Simulation summary

amorphous Cu₀.₅₆Ca₀.₃₂B₀.₁₂ was studied in DFT-r2SCAN (remark: a learned potential made the glass; this method failed its lab check), where its thermal conductivity at room temperature equals 5.15 W/(m·K), its thermal conductivity (electronic, 300 K) equals 4.67 W/(m·K) and its lattice thermal conductivity at room temperature equals 0.48 W/(m·K).

amorphous W₀.₆₄B₀.₃₆ was studied in DFT-r2SCAN (remark: a learned potential made the glass; this method failed its lab check), where its thermal conductivity at room temperature equals 4.94 W/(m·K), its thermal conductivity (electronic, 300 K) equals 4.42 W/(m·K) and its lattice thermal conductivity at room temperature equals 0.52 W/(m·K).

amorphous Cu-La (25 at.% La, balance Cu) was studied in DFT-r2SCAN (remark: a learned potential made the glass; this method failed its lab check), where its thermal conductivity at room temperature equals 5.90 W/(m·K), its thermal conductivity (electronic, 300 K) equals 5.48 W/(m·K) and its lattice thermal conductivity at room temperature equals 0.42 W/(m·K).

Within DFT-r2SCAN, amorphous W₀.₇₆Ni₀.₂₄ (remark: a learned potential made the glass; some cells are partly ordered; this method failed its lab check) is found to have a thermal conductivity at room temperature of 5.89 W/(m·K), a thermal conductivity (electronic, 300 K) of 5.30 W/(m·K) and a lattice thermal conductivity at room temperature of 0.59 W/(m·K).

Within DFT-r2SCAN, amorphous W-Ni-P (25 at.% Ni and 25 at.% P, balance W) (remark: a learned potential made the glass; this method failed its lab check) is found to have a thermal conductivity at room temperature of 4.51 W/(m·K), a thermal conductivity (electronic, 300 K) of 4.02 W/(m·K) and a lattice thermal conductivity at room temperature of 0.48 W/(m·K).

Within DFT-r2SCAN, amorphous Ta-Y (50 at.% Y, balance Ta) (remark: a learned potential made the glass; this method failed its lab check) is found to have a thermal conductivity at room temperature of 4.20 W/(m·K), a thermal conductivity (electronic, 300 K) of 3.80 W/(m·K) and a lattice thermal conductivity at room temperature of 0.40 W/(m·K).

Within DFT-r2SCAN, amorphous Zr₀.₇₆Ni₀.₂₄ (remark: a learned potential made the glass; this method failed its lab check) is found to have a thermal conductivity at room temperature of 5.39 W/(m·K), a thermal conductivity (electronic, 300 K) of 4.79 W/(m·K) and a lattice thermal conductivity at room temperature of 0.60 W/(m·K).

amorphous Zr₀.₇₈Nb₀.₂₂ was studied in DFT-r2SCAN (remark: a learned potential made the glass; this method failed its lab check), where its thermal conductivity at room temperature equals 5.99 W/(m·K), its thermal conductivity (electronic, 300 K) equals 5.37 W/(m·K) and its lattice thermal conductivity at room temperature equals 0.63 W/(m·K).

Within DFT-r2SCAN, amorphous Ta53Zr47 (remark: a learned potential made the glass; some cells are partly ordered; this method failed its lab check) is found to have a thermal conductivity at room temperature of 5.74 W/(m·K), a thermal conductivity (electronic, 300 K) of 5.25 W/(m·K) and a lattice thermal conductivity at room temperature of 0.49 W/(m·K).

Within DFT-r2SCAN, amorphous W40Ni25P25B10 (remark: a learned potential made the glass; this method failed its lab check) is found to have a thermal conductivity at room temperature of 3.99 W/(m·K), a thermal conductivity (electronic, 300 K) of 3.53 W/(m·K) and a lattice thermal conductivity at room temperature of 0.46 W/(m·K).

Within DFT-r2SCAN, amorphous Zr54Cu46 (remark: a learned potential made the glass; this method failed its lab check) is found to have a thermal conductivity at room temperature of 5.03 W/(m·K), a thermal conductivity (electronic, 300 K) of 4.39 W/(m·K) and a lattice thermal conductivity at room temperature of 0.64 W/(m·K).

Within DFT-r2SCAN, amorphous Ta₀.₃₉Ti₀.₂₉B₀.₂₄Nb₀.₀₈ (remark: a learned potential made the glass; this method failed its lab check) is found to have a thermal conductivity at room temperature of 4.63 W/(m·K), a thermal conductivity (electronic, 300 K) of 4.17 W/(m·K) and a lattice thermal conductivity at room temperature of 0.46 W/(m·K).

amorphous Ti₀.₆₄Ni₀.₃₆ was studied in DFT-r2SCAN (remark: a learned potential made the glass; this method failed its lab check), where its thermal conductivity at room temperature equals 4.45 W/(m·K), its thermal conductivity (electronic, 300 K) equals 3.61 W/(m·K) and its lattice thermal conductivity at room temperature equals 0.84 W/(m·K).

Within DFT-r2SCAN, amorphous N40Si36W24 (remark: a learned potential made the glass; the alloy has partly unmixed; this method failed its lab check) is found to have a thermal conductivity at room temperature of 1.07 W/(m·K), a thermal conductivity (electronic, 300 K) of 0.561 W/(m·K) and a lattice thermal conductivity at room temperature of 0.50 W/(m·K).

amorphous Mo-B (30 at.% B, balance Mo) was studied in DFT-r2SCAN (remark: a learned potential made the glass; this method failed its lab check), where its thermal conductivity at room temperature equals 6.06 W/(m·K), its thermal conductivity (electronic, 300 K) equals 5.35 W/(m·K) and its lattice thermal conductivity at room temperature equals 0.71 W/(m·K).

amorphous W₀.₇₂Y₀.₁₅N₀.₁₃ was studied in DFT-r2SCAN (remark: a learned potential made the glass; the alloy has partly unmixed; this method failed its lab check), where its thermal conductivity at room temperature equals 4.26 W/(m·K), its thermal conductivity (electronic, 300 K) equals 3.77 W/(m·K) and its lattice thermal conductivity at room temperature equals 0.49 W/(m·K).

amorphous Zr63Ti24Al13 was studied in DFT-r2SCAN (remark: a learned potential made the glass; this method failed its lab check), where its thermal conductivity at room temperature equals 5.17 W/(m·K), its thermal conductivity (electronic, 300 K) equals 4.59 W/(m·K) and its lattice thermal conductivity at room temperature equals 0.58 W/(m·K).

Within DFT-r2SCAN, amorphous Mo-Ge (30 at.% Ge, balance Mo) (remark: a learned potential made the glass; some cells are partly ordered; this method failed its lab check) is found to have a thermal conductivity at room temperature of 5.46 W/(m·K), a thermal conductivity (electronic, 300 K) of 4.71 W/(m·K) and a lattice thermal conductivity at room temperature of 0.75 W/(m·K).

Within DFT-r2SCAN, amorphous W₀.₆₄Ni₀.₃₆ (remark: a learned potential made the glass; some cells are partly ordered; this method failed its lab check) is found to have a thermal conductivity at room temperature of 5.88 W/(m·K), a thermal conductivity (electronic, 300 K) of 5.31 W/(m·K) and a lattice thermal conductivity at room temperature of 0.57 W/(m·K).

amorphous Zr₀.₇₁Au₀.₁₉Cu₀.₁ was studied in DFT-r2SCAN (remark: a learned potential made the glass; this method failed its lab check), where its thermal conductivity at room temperature equals 4.78 W/(m·K), its thermal conductivity (electronic, 300 K) equals 4.29 W/(m·K) and its lattice thermal conductivity at room temperature equals 0.49 W/(m·K).

amorphous Zr₀.₆₅Au₀.₁₃Ni₀.₁₂Si₀.₁ was studied in DFT-r2SCAN (remark: a learned potential made the glass; this method failed its lab check), where its thermal conductivity at room temperature equals 4.53 W/(m·K), its thermal conductivity (electronic, 300 K) equals 4.06 W/(m·K) and its lattice thermal conductivity at room temperature equals 0.47 W/(m·K).

Within DFT-r2SCAN, amorphous Zr₀.₆₂Ni₀.₂₁Cu₀.₁₇ (remark: a learned potential made the glass; this method failed its lab check) is found to have a thermal conductivity at room temperature of 5.15 W/(m·K), a thermal conductivity (electronic, 300 K) of 4.53 W/(m·K) and a lattice thermal conductivity at room temperature of 0.63 W/(m·K).

Within DFT-r2SCAN, amorphous Zr₀.₅₃Hf₀.₃₄P₀.₁₃ (remark: a learned potential made the glass; some cells are partly ordered; this method failed its lab check) is found to have a thermal conductivity at room temperature of 4.59 W/(m·K), a thermal conductivity (electronic, 300 K) of 4.16 W/(m·K) and a lattice thermal conductivity at room temperature of 0.42 W/(m·K).

Within DFT-r2SCAN, amorphous Mo₀.₅₉Nb₀.₂₅Ti₀.₁₆ (remark: a learned potential made the glass; some cells are partly ordered; this method failed its lab check) is found to have a thermal conductivity at room temperature of 7.39 W/(m·K), a thermal conductivity (electronic, 300 K) of 6.61 W/(m·K) and a lattice thermal conductivity at room temperature of 0.79 W/(m·K).

amorphous W₀.₆₂Zr₀.₂₁N₀.₁₇ was studied in DFT-r2SCAN (remark: a learned potential made the glass; some cells are partly ordered; this method failed its lab check), where its thermal conductivity at room temperature equals 4.47 W/(m·K), its thermal conductivity (electronic, 300 K) equals 3.96 W/(m·K) and its lattice thermal conductivity at room temperature equals 0.51 W/(m·K).

Within DFT-r2SCAN, amorphous Ti₀.₅₈Ca₀.₂₄Si₀.₁₂W₀.₀₆ (remark: a learned potential made the glass; the alloy has partly unmixed; this method failed its lab check) is found to have a thermal conductivity at room temperature of 3.56 W/(m·K), a thermal conductivity (electronic, 300 K) of 3.03 W/(m·K) and a lattice thermal conductivity at room temperature of 0.52 W/(m·K).

Within DFT-r2SCAN, amorphous Ti30Mg28Zr23N19 (remark: a learned potential made the glass; some cells are partly ordered; this method failed its lab check) is found to have a thermal conductivity at room temperature of 3.82 W/(m·K), a thermal conductivity (electronic, 300 K) of 3.26 W/(m·K) and a lattice thermal conductivity at room temperature of 0.56 W/(m·K).

amorphous Zr₀.₇₄B₀.₁₇Si₀.₀₉ was studied in DFT-r2SCAN (remark: a learned potential made the glass; this method failed its lab check), where its thermal conductivity at room temperature equals 4.47 W/(m·K), its thermal conductivity (electronic, 300 K) equals 3.92 W/(m·K) and its lattice thermal conductivity at room temperature equals 0.55 W/(m·K).

amorphous Ni-B (40 at.% B, balance Ni) was studied in DFT-r2SCAN (remark: a learned potential made the glass; this method failed its lab check), where its thermal conductivity at room temperature equals 5.23 W/(m·K), its thermal conductivity (electronic, 300 K) equals 4.34 W/(m·K) and its lattice thermal conductivity at room temperature equals 0.89 W/(m·K).

Within DFT-r2SCAN, amorphous Ni50B35Ta15 (remark: a learned potential made the glass; this method failed its lab check) is found to have a thermal conductivity at room temperature of 4.69 W/(m·K), a thermal conductivity (electronic, 300 K) of 4.08 W/(m·K) and a lattice thermal conductivity at room temperature of 0.61 W/(m·K).

Within DFT-r2SCAN, amorphous Cu₀.₆₄La₀.₂₃Mg₀.₁₃ (remark: a learned potential made the glass; this method failed its lab check) is found to have a thermal conductivity at room temperature of 6.05 W/(m·K), a thermal conductivity (electronic, 300 K) of 5.68 W/(m·K) and a lattice thermal conductivity at room temperature of 0.37 W/(m·K).

Within DFT-r2SCAN, amorphous Al90Y10 (remark: a learned potential made the glass; some cells are partly ordered; this method failed its lab check) is found to have a thermal conductivity at room temperature of 13.7 W/(m·K), a thermal conductivity (electronic, 300 K) of 12.9 W/(m·K) and a lattice thermal conductivity at room temperature of 0.78 W/(m·K).